First-principles data

r²SCAN run on rhombohedral V4Mo intermetallic [R-3m] finished: total magnetic moment per atom = 0.00 μ_B/atom
r²SCAN run on trigonal silver magnesium iridium fluoride (AgMgIrF6) [P-31c] finished: C11 = 96.9 GPa, C12 = 58.6 GPa, C13 = 45.3 GPa, C33 = 51.8 GPa, C44 = 16.3 GPa, C15 = 3.7 GPa
r²SCAN run on monoclinic Sc6PtSe3S2 [C2/m] finished: interband contribution to ε_2 at 3 eV = 3.1, interband contribution to ε_2 at 5 eV = 8.7
r²SCAN run on rhombohedral RaCs2P2O6 [R-3m] finished: principal component of the electric field gradient at the phosphorus site = -0.65 ×10²¹ V/m², η_Q(P) = 0.00, principal component of the electric field gradient at the oxygen site = 7.20 ×10²¹ V/m², η_Q(O) = 0.25, magnitude of the O quadrupole coupling constant = 4.46 MHz, max. NQR freq. (O) = 1.32 MHz
r²SCAN run on orthorhombic scandium zirconium antimonide (Sc5Zr5Sb6) [Amm2] finished: avg. Bader charge (Sc) = 1.37 e, avg. Bader charge (Zr) = 0.94 e, avg. Bader charge (Sb) = -1.92 e
r2SCAN shifted to the HSE06 gap run on monoclinic potassium cobalt hafnium selenide (KCoHfSe3) [P2_1/m] finished: refractive index in the long-wavelength limit = 2.75, electronic contribution to the dielectric constant = 7.57, real part of the complex refractive index at 589 nm = 2.99, double refraction at long wavelengths = 0.556, refractive-index anisotropy at 589 nm = 0.643, direct absorption onset at α = 1 μm⁻¹ = 1.27 eV
r2SCAN+rVV10 run on rock salt europium monotelluride finished: ⟨V_Bader⟩(Eu) = 21.9 Å3, ⟨V_Bader⟩(Te) = 47.0 Å3
r²SCAN run on Sc4RhIr3 [I4/mmm] finished: bare Drude plasma energy = 3.46 eV, smallest principal Drude plasma energy ħω_p = 3.41 eV, energy of the lowest plasmon mode = 11.48 eV, plasmonic quality factor −ε_1/ε_2 at 633 nm = 0.78, fraction of incident sunlight absorbed by an opaque specimen = 38 %, fraction of daylight transmitted by a 10-nm-thick film = 43 %
r2SCAN+rVV10 run on triclinic C15H13N3O2 [P-1] finished: ⟨V_Bader⟩(C) = 9.5 Å3, ⟨V_Bader⟩(H) = 6.5 Å3, ⟨V_Bader⟩(O) = 14.5 Å3, ⟨V_Bader⟩(N) = 13.6 Å3
r2SCAN+SOC run on monoclinic NbTlOI4 [C2] finished: spin-orbit-induced spin splitting in the valence band = 8 meV, valence-band spin-splitting coefficient α = 0.24 eV Å, conduction-band spin splitting = 1 meV, spin-splitting strength α in the conduction band = 0.10 eV Å
r²SCAN run on Sm2FeN3 [Immm] finished: heat of formation = -1.30 eV/atom
r2SCAN+rVV10 run on KAg3Cl4 [I-42m] finished: magnitude of the Cl quadrupole coupling constant = 15.4 MHz, max. NQR freq. (Cl) = 8.69 MHz
r2SCAN+U shifted to the HSE06 gap run on FeGaIrO6 [P-31c] finished: n_⊥c (λ = 589 nm) = 3.70, n (E ∥ c, λ = 589 nm) = 3.28
r²SCAN run on orthorhombic Ba2Au3Al5 intermetallic [Ibam] finished: real part of the dielectric constant at a wavelength of 633 nm = -7.8, imaginary part of the dielectric constant at a wavelength of 633 nm = 14
r²SCAN run on tetragonal gadolinium titanium molybdenum oxide (Gd2TiMoO8) [I-4] finished: electron band mass = 3.70 m_e
r²SCAN run on beta-yttrium trialuminide finished: shear modulus μ = 54.9 GPa, Young modulus = 133 GPa, Poisson coefficient = 0.21, ρ = 3.63 g/cm³, bulk modulus of elasticity = 74.6 GPa, elastic anisotropy (universal index) = 0.42; vs expt.: YAl3 (phase not stated): density = 3.613 g/cm³ (X-ray density)